When CaSe2Sn (P4/mmm, No. 123) is calculated with DFT-r2SCAN, the ω_max(Γ) of the simulation cell is 180.6 cm⁻¹.
When L12 Ni3V (Pm-3m, No. 221) is calculated with PET-OMat-S (machine-learned potential), the ω_max(Γ) of the simulation cell is 273.0 cm⁻¹.
When AsIr2O8P (Imm2, No. 44) is calculated with DFT-r2SCAN, the ω_max(Γ) of the simulation cell is 907.8 cm⁻¹ and the largest atomic spin magnetic moment is 0.000 μ_B.
When A15 AuZr3 is calculated with PET-OMat-S (machine-learned potential), the ω_max(Γ) of the simulation cell is 231.1 cm⁻¹.